First-principles data

1. Y4RuAl in C2/c: DFT-r2SCAN minimum Y–Ru interatomic distance 2.77 angstrom, minimum Y–Al interatomic distance 3.13 angstrom
2. tetragonal LiAcAgGe2 in I-4m2: DFT-r2SCAN distance between nearest germanium atoms 2.51 angstrom, minimum Ag–Ge interatomic distance 2.67 angstrom, minimum Li–Ge interatomic distance 2.67 angstrom, minimum Ac–Ge interatomic distance 3.37 angstrom
3. AgPuF5 in C2/c: DFT-r2SCAN minimum Pu–F interatomic distance 2.12 angstrom, minimum Ag–F interatomic distance 2.33 angstrom
4. La2MgPt3Sn4 in P-4m2: DFT-r2SCAN minimum Pt–Sn interatomic distance 2.63 angstrom, minimum Mg–Sn interatomic distance 2.77 angstrom, minimum La–Sn interatomic distance 3.44 angstrom
5. Mg3MnO4 in Pm-3m: r2SCAN+U minimum Mg–O interatomic distance 2.14 angstrom, minimum Mn–O interatomic distance 2.14 angstrom
6. tetragonal LaRh2As2 in I4/mmm: DFT-r2SCAN minimum Rh–As interatomic distance 2.46 angstrom, minimum La–As interatomic distance 3.24 angstrom
7. ScZrPt4Ga2 in P-6m2: DFT-r2SCAN minimum Pt–Ga interatomic distance 2.56 angstrom, minimum Zr–Pt interatomic distance 2.83 angstrom, minimum Sc–Pt interatomic distance 2.84 angstrom
8. tetragonal ScTaIr2 in P4/mmm: DFT-r2SCAN minimum Ta–Ir interatomic distance 2.76 angstrom, minimum Sc–Ir interatomic distance 2.82 angstrom
9. orthorhombic PtCuZn2 in Pmmn: DFT-r2SCAN minimum Cu–Zn interatomic distance 2.61 angstrom, minimum Pt–Zn interatomic distance 2.63 angstrom
10. ScBeB14 in Imma: DFT-r2SCAN distance between nearest boron atoms 1.70 angstrom, minimum Be–B interatomic distance 1.98 angstrom, minimum Sc–B interatomic distance 2.42 angstrom
11. hexagonal SmGa2 in P6/mmm: DFT-r2SCAN distance between nearest gallium atoms 2.43 angstrom, minimum Sm–Ga interatomic distance 3.23 angstrom
12. orthorhombic Fe2Pt3Cu2 in Cmmm: DFT-r2SCAN distance between nearest copper atoms 2.34 angstrom, minimum Fe–Cu interatomic distance 2.53 angstrom, minimum Pt–Cu interatomic distance 2.63 angstrom, distance between nearest platinum atoms 2.70 angstrom
13. orthorhombic Hf3Fe4Ge2Si2 in Immm: DFT-r2SCAN minimum Fe–Si interatomic distance 2.35 angstrom, minimum Fe–Ge interatomic distance 2.40 angstrom, minimum Hf–Si interatomic distance 2.74 angstrom, minimum Hf–Ge interatomic distance 2.76 angstrom
14. monoclinic RbZnNiCl6 in C2: r2SCAN+U+rVV10 minimum Ni–Cl interatomic distance 2.25 angstrom, minimum Zn–Cl interatomic distance 2.34 angstrom, minimum Rb–Cl interatomic distance 3.21 angstrom
15. orthorhombic TlCuThSe3 in Cmcm: r2SCAN+rVV10 minimum Cu–Se interatomic distance 2.44 angstrom, minimum Th–Se interatomic distance 2.89 angstrom, minimum Tl–Se interatomic distance 3.32 angstrom
16. tetragonal W2Ru3Ga in P4/mmm: DFT-r2SCAN minimum Ru–Ga interatomic distance 2.60 angstrom, minimum W–Ru interatomic distance 2.67 angstrom